Ge-I, Mg_Ge defect, defect charge -2, conc. 1E20 cm-3, temp. 300 K, relaxation-time approx., w/o free-carrier scattering by PBEsol (partly with r²SCAN force constants) + T-matrix and Boltzmann transport (remark: the same calculation in r2SCAN missed its lab check on dopants that give free carriers; the host's gap nearly or wholly closes in this functional; sensitive to a small gap between the defect's levels) => phonon frequency (below which 50% of the heat is carried) 0.93 THz, phonon mean free path (below which 50% of the heat is carried) 640 nm
neutral N atom interacting with a neutral Pd atom in vacuum, lowest-energy electronic solution found, classical scattering integral over the repulsive part of the pair potential, energy as ECM by scalar-relativistic MP2 (remark: not checked against measurements) => momentum-transfer cross section (at 100 eV) 2.46 Å², momentum-transfer cross section (at 300 eV) 1.51 Å², momentum-transfer cross section (at 1000 eV) 0.773 Å², momentum-transfer cross section (at 3000 eV) 0.346 Å²